Computed values

With r²SCAN+rVV10, we obtain for a free-standing (111) slab of polar orthorhombic (Pca21) ZrO2 with 3 cation layers (polar axis ∥ c, bare, relaxed in-plane cell, as-cut areas, +/− faces defined by as-cut P) (remark: not checked against measurements; the film left that phase as it relaxed, and what it became depends on the search) a mean nearest-neighbor cation–anion distance in cation layer 1 from the polarization's positive face of 2.157 Å, a mean nearest-neighbor cation–anion distance in cation layer 2 from the polarization's positive face of 2.142 Å and a mean nearest-neighbor cation–anion distance in cation layer 3 from the polarization's positive face of 2.157 Å.

With r²SCAN+rVV10, we obtain for a freestanding Hf0.5Zr0.5O2 membrane with (101) faces and 5 cation layers, derived from the tetragonal P42/nmc polymorph (indexing cell: 3.6 × 3.6 × 5.2 Å, cation order: alternating Hf/Zr planes, HCl coverage: 1 per 45 Å² cell on each face) (remark: not checked against measurements) a mean cation–anion bond length in cation layer 1 (numbered from the surface, average of the two faces) of 2.149 Å, a mean cation–anion bond length in cation layer 2 (numbered from the surface, average of the two faces) of 2.151 Å and a mean cation–anion bond length in cation layer 3 (numbered from the surface, average of the two faces) of 2.154 Å.

With r²SCAN+rVV10, we obtain for a freestanding HfO2 membrane with (001) faces and 6 cation layers, derived from the tetragonal P42/nmc polymorph (Miller indices referred to a 3.6 × 3.6 × 5.2 Å cell, 1 H2O adsorbed per 25 Å² surface cell on each side) (remark: not checked against measurements; the film left that phase as it relaxed, and what it became depends on the search) a mean cation–anion bond length in cation layer 1 (numbered from the surface, average of the two faces) of 2.105 Å, a mean cation–anion bond length in cation layer 2 (numbered from the surface, average of the two faces) of 2.127 Å and a mean cation–anion bond length in cation layer 3 (numbered from the surface, average of the two faces) of 2.131 Å.

With r²SCAN+rVV10, we obtain for free-standing SnO2 in the rutile structure (P42/mnm, (001) slab, thickness = 11 cation layers) (before adsorption) (remark: not checked against measurements) a mean cation–anion bond length in cation layer 1 (numbered from the surface, average of the two faces) of 1.976 Å, a mean cation–anion bond length in cation layer 2 (numbered from the surface, average of the two faces) of 2.087 Å, a mean cation–anion bond length in cation layer 3 (numbered from the surface, average of the two faces) of 2.058 Å, a mean cation–anion bond length in cation layer 4 (numbered from the surface, average of the two faces) of 2.067 Å, a mean cation–anion bond length in cation layer 5 (numbered from the surface, average of the two faces) of 2.058 Å and a mean cation–anion bond length in cation layer 6 (numbered from the surface, average of the two faces) of 2.065 Å.

With r²SCAN+rVV10, we obtain for a freestanding anatase-phase (I41/amd) TiO2 nanosheet with (100) faces and 7 cation layers (before adsorption) (remark: not checked against measurements) a mean cation–anion bond length in cation layer 1 (numbered from the surface, average of the two faces) of 1.881 Å, a mean cation–anion bond length in cation layer 2 (numbered from the surface, average of the two faces) of 1.952 Å, a mean cation–anion bond length in cation layer 3 (numbered from the surface, average of the two faces) of 1.937 Å and a mean cation–anion bond length in cation layer 4 (numbered from the surface, average of the two faces) of 1.956 Å.

Calculations on a wurtzite AlN (10-10) slab model (space group P63mc, 6 cation layers, no substrate) (2×1 slab model with a 31 Å² cross section, 2 NH3 added to each of its two faces) with r²SCAN+rVV10 (remark: not checked against measurements) yield a mean cation–anion bond length in cation layer 1 (numbered from the surface, average of the two faces) of 1.877 Å, a mean cation–anion bond length in cation layer 2 (numbered from the surface, average of the two faces) of 1.888 Å and a mean cation–anion bond length in cation layer 3 (numbered from the surface, average of the two faces) of 1.888 Å.

Calculations on an unsupported ultrathin film of alpha-phase Al2O3 (corundum, R-3c) consisting of 7 cation layers parallel to (0001) ((a, b, c) = (4.8, 4.8, 13.0) Å for indexing, bare slab in a (2 × 2) simulation cell) with r²SCAN+rVV10 (remark: not checked against measurements) yield a mean cation–anion bond length in cation layer 1 (numbered from the surface, average of the two faces) of 1.798 Å, a mean cation–anion bond length in cation layer 2 (numbered from the surface, average of the two faces) of 1.901 Å, a mean cation–anion bond length in cation layer 3 (numbered from the surface, average of the two faces) of 1.902 Å and a mean cation–anion bond length in cation layer 4 (numbered from the surface, average of the two faces) of 1.898 Å.